According to r2SCAN, La3Sn in Pm-3m has an elastic constant (C11) of 64.5 GPa, an elastic constant (C12) of 29.2 GPa and an elastic constant (C44) of 31.1 GPa.

At the r²SCAN+SOC level, CrLi₂S₆Ti₂ in C2/m shows an orbital moments (spins along [−0.31 0 1], Cr) of -0.020 μB, an orbital moments (spins along [−0.31 0 1], Ti) of -0.005 μB, an orbital moments (spins along b, Cr) of -0.017 μB and an orbital moments (spins along b, Ti) of -0.008 μB.

At the r²SCAN+rVV10 level, Br₂Pb₂Te in P3̄m1 shows a hole mass (in the ab plane) of 0.73 m_e and a hole mass (along c) of 1.9 m_e.

According to r2SCAN, Cu₁₅Ga in P4/mmm has a volume of 11.6 Å³/atom.

According to r²SCAN+U, Ge₂NpO₈Rb₃ in C2/m has a magnetisation of 0.096 T.

According to r2SCAN, Au₄CuSi in P4/mmm has a plasma frequency of 7.42 eV, a rms Fermi velocity of 10.2 ×10⁵ m/s, a resistivity times mean free path of 9.49 ×10⁻¹⁶ Ω m², a lowest plasma frequency of 6.81 eV, a highest plasma frequency of 7.71 eV and a resistivity times mean free path along best axis of 8.94 ×10⁻¹⁶ Ω m².

At the r2SCAN level, O₆ScTaZr in P4₂nm shows an electron mass (in the ab plane) of 2.3 m_e and an electron mass (along c) of 1.2 m_e.

According to r2SCAN, NiSi₃Y₂ in Fmmm has a mean Bader charge (Y) of 1.70 e, a mean Bader charge (Ni) of -1.05 e and a mean Bader charge (Si) of -0.78 e.

According to r2SCAN, La2InAlO6 in P21/c has a bulk over shear modulus of 2.11, a longitudinal sound speed of 6.42 km/s, a transverse sound speed of 3.46 km/s, a mean sound speed of 3.86 km/s, a Debye temperature of 495 K and a minimum lattice thermal conductivity of 1.4 W/(m K).

At the r2SCAN level, 119Sn Mössbauer spectroscopy of CaLiSn in P6̄m2 shows a mean isomer shift against CaSnO3 or SnO2 of 1.91 mm/s.

At the r²SCAN+rVV10 level, O₆Pb₃Tc in Cmc2₁ shows a mean Bader basin volume (Pb) of 23.1 Å³, a mean Bader basin volume (Tc) of 12.2 Å³ and a mean Bader basin volume (O) of 15.9 Å³.

According to r2SCAN, Ga₄LaMg₂ in Immm has a states at the Fermi level of 0.39 per eV per atom.

At the r2SCAN level, Nb5Te in Cmmm shows a volume of 18.5 Å³/atom.

According to r2SCAN, AlAuCu₂Se₄ in I4̄2m has a mean Bader charge (Cu) of 0.50 e, a mean Bader charge (Au) of 0.10 e, a mean Bader charge (Al) of 2.19 e and a mean Bader charge (Se) of -0.82 e.

At the r2SCAN level, AgCa₂Ga in Fm3̄m shows a mean Bader basin volume (Ca) of 14.9 Å³, a mean Bader basin volume (Ag) of 33.5 Å³ and a mean Bader basin volume (Ga) of 35.4 Å³.

At the r²SCAN+rVV10 level, Na₃PuSb₂Te₆ in C2/m shows a sizes of spin moments (with spin-orbit coupling, Pu) of 4.79 μB and a net spin moment (with spin-orbit coupling) of 4.87 μB per formula unit.